Simulation summary

We ran GGA-PBE on RhMoAl2 intermetallic (P4/mmm) and found that its lowest zone-centre optic mode frequency (negative when imaginary) is 70.60 1/cm.
We ran PBE+D3(BJ) on Hf2VS2Se4 (C2/m) (remark: doubtful: a missing or small moment may come from starting with too little spin, or none) and found that its formation energy is -1.2 eV/atom.
We ran GGA-PBEsol on the indium aluminum oxide InAlO3 (R3c) (+1.5% uniaxial strain along [1-100]) and found that its lattice constant a is 5.201 Å, its unit-cell edge length c is 13.29 Å, its mass density is 6.134 g/cc, its mean nearest-neighbour (NN) spacing is 1.936 Å, its minimum first-shell distance around O is 1.886 Å and its largest O–ligand distance in the first coordination shell is 2.306 Å.
When ordered In1.5Al0.5O3 (R3) (+2% biaxial strain in the (10-10) plane, other dimensions held) is calculated with DFT-LDA, the conduction-band effective mass is 0.20 mₑ.
When CdHgSe2 (P-4m2) (+1% biaxial strain in the (001) plane) is calculated with GGA-PBEsol, the lowest zone-centre optic mode frequency (negative when imaginary) is 27.35 1/cm.
We ran GGA-PBE on LiMg3 intermetallic (Fm-3m) and found that its mass density is 1.536 g/cc, its mean nearest-neighbour (NN) spacing is 3.038 Å, its lattice constant a is 7.016 Å and its mean Mg-site bond distance (CN = 12) is 3.195 Å.
We ran vdW-DF-cx on B33 ZrCu (+1% uniaxial strain along [001]) and found that its density of states N(E) averaged over approximately EF ± 0.2 eV is 0.937 states/eV per atom and its average vF is 2.405 10⁵ m/s.
We ran PET-OMat-S (machine-learned potential) on the vanadium selenide V2Se5 (Pbam) and found that its VRH shear modulus G is 25.74 GPa, its isotropic Young's modulus in the Voigt–Reuss–Hill (VRH) scheme is 65.29 GPa, its total energy with respect to the I4/mmm structure is -96.33 meV per atom, its ν (Hill average) is 0.268, its longitudinal acoustic velocity (polycrystalline average) is 4.057 km/s and its polycrystalline transverse sound velocity is 2.283 km/s.
When the aluminum antimonide AlSb is calculated with PBE+D3(BJ), the calculated VBM–CBM gap is 1.2 eV. As measured, it has a band gap of 1.58 eV (indirect).
We ran DFT-LDA on hexagonal close-packed Sr (remark: without LO-TO splitting) and found that its maximum zone-center phonon frequency (no LO-TO splitting) is 112 1/cm.
When the palladium gold indium silicide Pd2Au3In2Si3 (P2/m) is calculated with PET-OMat-S (machine-learned potential) (remark: without LO-TO splitting), the maximum zone-center phonon frequency (no LO-TO splitting) is 354 1/cm.
When MnSnNBi (P3m1) is calculated with r2SCAN meta-GGA (remark: not the ground state; doubtful: it includes the strain energy of another functional's geometry), the formation energy is 0.2 eV/atom.
When Hg3Cd3S4Se2 (P3m1) is calculated with Stillinger-Weber (force field), the lowest zone-centre optic mode frequency (negative when imaginary) is 29.54 1/cm.
We ran PBE+D3(BJ) on ordered GaTe0.75Se0.25 (P3m1) (+1.5% biaxial strain in the (0001) plane) and found that its perpendicular strain ε⊥ along the (0001) normal is -0.922 %.
When CuPt-ordered In0.5Ga0.5Sb (R3m) is calculated with PET-MAD-S 1.6 (machine-learned potential), the lowest zone-centre optic mode frequency (negative when imaginary) is 40.62 1/cm.
When GaAl2B3N6 (Amm2) (at 2 GPa) is calculated with PBE+D3(BJ), the largest B–ligand distance in the first coordination shell is 1.670 Å and the relative volume change is -5.343 %.
We ran DFT-LDA on SnCSiO6 (P2) and found that its average volume per atom is 12 A^3/atom.
When ordered RbCl0.5Br0.5 (P4/mmm) (-1.5% biaxial strain in the (001) plane) is calculated with GGA-PBE, the strain energy per atom is 1.977 meV per atom and the mean biaxial stress (tension positive) is -0.624 GPa.
We ran GGA-PBEsol on Cd3F2Br2Cl2 (Fmmm) (+2% uniaxial strain along [010], other dimensions held) (remark: without LO-TO splitting) and found that its maximum zone-center phonon frequency (no LO-TO splitting) is 478 1/cm.
We ran GGA-PBE on ordered BaNb0.5Ta0.5O3 (P4/mmm) and found that its formation energy is -2.9 eV/atom.
When PdS (P42/mmc) is calculated with GGA-PBEsol, the VRH shear modulus G is 20.21 GPa, the isotropic Young's modulus in the Voigt–Reuss–Hill (VRH) scheme is 57.29 GPa, the C11 is 155.6 GPa, the C12 is 56.80 GPa, the C13 is 113.1 GPa and the C33 is 248.6 GPa.
We ran PBE+D2 on wurtzite BeTe and found that its average volume per atom is 22 A^3/atom.
We ran GGA-PBE on CaCN2 (R-3m) (+3% shear strain between [0001] and [1-100]) and found that its static dielectric constant κ is 8.
When MoSeTe (P-6m2) is calculated with DFT-LDA (remark: doubtful), the hole eff. mass (directional harmonic avg.) is 0.821 mₑ.
We ran GGA-PBE on a two-dimensional crystal of magnesium tin bromide Mg2SnBr6 (+3% biaxial strain in its plane) and found that its mean nearest-neighbour (NN) spacing is 2.755 Å, its separation of the outermost nuclei along the surface normal is 3.118 Å, its minimum first-shell distance around Br is 2.699 Å and its largest Br–ligand distance in the first coordination shell is 3.062 Å.
We ran PET-OMAD-S (machine-learned potential) on Nb3Mo3PtAl intermetallic (R3) (-2% uniaxial strain along [0001]) and found that its strain energy per atom is 4.324 meV per atom and its uniaxial stress σ (positive in tension) is -4.377 GPa.
When a two-dimensional crystal of Nb2InYS4Se4 is calculated with r2SCAN meta-GGA (remark: doubtful), the ionisation energy is 5.6 eV.
When HfSiC2 (R3m) is calculated with DFT-LDA, the calculated VBM–CBM gap is 1.2 eV.
When Pt2PdNiSi4 (Pm) (+1.2% biaxial strain in the (100) plane) is calculated with GGA-PBE, the calculated VBM–CBM gap is 0.0 eV.
When HfTiN2 (Pmmn) (-1.5% biaxial strain in the (001) plane) is calculated with GGA-PBEsol, the lattice constant a is 3.047 Å, the length of lattice vector b is 4.306 Å, the unit-cell edge length c is 6.223 Å, the mass density is 10.35 g/cc, the mean nearest-neighbour (NN) spacing is 2.129 Å and the minimum first-shell distance around Ti is 2.105 Å.
We ran GGA-PBEsol on ordered PbHf0.5Ti0.5O3 (Pmm2) (remark: doubtful) and found that its hole eff. mass (directional harmonic avg.) is 0.501 mₑ.
We ran MACE-MPA-0 (machine-learned potential) on Ti3Cu2Ru intermetallic (Pmmn) and found that its average volume per atom is 15 A^3/atom.